Calculations on one Cu atom adsorbed on (2×1)-O/Mo(110) with 1/2 ML O at 3-fold hollow sites with r2SCAN+rVV10 (remark: this method missed its lab check on barriers) yield a hopping barrier along the easiest diffusion direction of 0.347 eV and a second-lowest directional hopping barrier for surface diffusion of 1.267 eV.

Calculations on a single Cu adatom on Cu(100) with 1.5% in-plane biaxial compression with RPBE (remark: not checked against measurements) yield a hopping barrier along the easiest diffusion direction of 0.477 eV and an exchange-mechanism migration barrier of the adatom at the surface of 0.897 eV.

Calculations on Ir/Ir(2 ML)/Ru(0001) (single adatom, pseudomorphic film) with RPBE (remark: not checked against measurements; the added element's arrangement is assumed) yield a hopping barrier along the easiest diffusion direction of 0.439 eV.

With RPBE, we obtain for N_1 on W(110) (remark: the same calculation in r2SCAN+rVV10 missed its lab check on barriers) a hopping barrier along the easiest diffusion direction of 0.586 eV.

Calculations on Ru/Co(0001) (single adatom, 3% biaxial tensile strain) with RPBE (remark: not checked against measurements) yield a hopping barrier along the easiest diffusion direction of 0.120 eV.

With RPBE, we obtain for an individual Cu adatom on Ir(111) in the presence of 0.25 ML of coadsorbed S (remark: not checked against measurements; the added element's arrangement is assumed) a hopping barrier along the easiest diffusion direction of 0.268 eV.

With PBEsol, we obtain for a single Ir atom adsorbed on Rh(111) at a biaxial strain of −1.5% (remark: not checked against measurements; functionals disagree on its spin) a hopping barrier along the easiest diffusion direction of 0.221 eV.

With PBEsol, we obtain for Ru/Ta(110) (single adatom, 1.5% biaxial tensile strain) (remark: not checked against measurements) a hopping barrier along the easiest diffusion direction of 0.716 eV.

With r2SCAN+rVV10, we obtain for a single Mo adatom on monolayer MoS2 under 3% of biaxial tension (remark: this method missed its lab check on barriers; assumes that the spin changes freely along the path) a hopping barrier along the easiest diffusion direction of 1.615 eV.

Calculations on Ag/H/Si(100)-(2×1) (single Ag adatom, one H per dimer atom) with rev-vdW-DF2 (remark: the same calculation in r2SCAN+rVV10 missed its lab check on barriers; it lies within the top layers, so is no ordinary adatom) yield a hopping barrier along the easiest diffusion direction of 0.086 eV and a second-lowest directional hopping barrier for surface diffusion of 0.646 eV.

With r2SCAN+rVV10, we obtain for Mo_1 on Pd(111) (remark: this method missed its lab check on barriers; functionals disagree on its spin; the slab's magnetism may be an artefact) a hopping barrier along the easiest diffusion direction of 0.079 eV.

With RPBE, we obtain for a single Cr adatom on bare TiN(100) (remark: the same calculation in r2SCAN+rVV10 missed its lab check on barriers; the program warned about an electronic state) a hopping barrier along the easiest diffusion direction of 0.345 eV.

With r2SCAN+rVV10, we obtain for Ru_1 on Ni(100) (remark: this method missed its lab check on barriers) a hopping barrier along the easiest diffusion direction of 0.857 eV and an exchange-mechanism migration barrier of the adatom at the surface of 1.150 eV.

With r2SCAN+rVV10, we obtain for an isolated B adatom on clean Ta-terminated θ-TaN(0001) (remark: this method missed its lab check on barriers; the program warned about an electronic state; the slab's magnetism may be an artefact) a hopping barrier along the easiest diffusion direction of 0.779 eV.

With rev-vdW-DF2, we obtain for a single Ir atom adsorbed on clean orthorhombic NiSi(010) (Pnma axes, b shortest) (remark: the same calculation in r2SCAN+rVV10 missed its lab check on barriers; the adatom is metastable, as it's lower once it enters or rearranges the surface; probably depends on the cell's size; the thin slab distorts; the surface is metastable, as it has a lower form) a hopping barrier along the easiest diffusion direction of 1.615 eV and a second-lowest directional hopping barrier for surface diffusion of 2.832 eV.

With RPBE, we obtain for Ru/WC(0001) (W-terminated, clean), single adatom (remark: the same calculation in r2SCAN+rVV10 missed its lab check on barriers) a hopping barrier along the easiest diffusion direction of 0.642 eV.

Calculations on an isolated Ir adatom on the clean (001) surface of tetragonal β-Mo2N-type W2N with rev-vdW-DF2 (remark: the same calculation in r2SCAN+rVV10 missed its lab check on barriers; the adatom is metastable, as it's lower once it enters or rearranges the surface; the surface is metastable, as it has a lower form) yield a hopping barrier along the easiest diffusion direction of 1.519 eV and a second-lowest directional hopping barrier for surface diffusion of 1.565 eV.